Calculated properties

Au2Ga2Se3S (space group C2), at 300 K by DFT (r2SCAN) => median speed (heat carriers along the best direction) 1.3 km/s, median lifetime (heat carriers along the best direction) 19 ps
RbVO2(IO3)2 (space group P-1) by DFT (r2SCAN) (remark: without LO-TO splitting) => highest zone-center phonon frequency 963 cm⁻¹